DFT results

MnFe3N4 (No. 121) was studied in r2SCAN, where its crystallographic density Dx equals 5.32 g/cm3, its E_hull (compound itself excluded from the hull) equals 36 meV atom⁻¹, its E_coh equals 4.76 eV atom⁻¹ and its D(EF) equals 0.33 per eV per atom.
Ba2Mo2O7Br2 (No. 12) was studied in HSE06, where its magnetic moment per atom equals 0.00 μ_B/atom.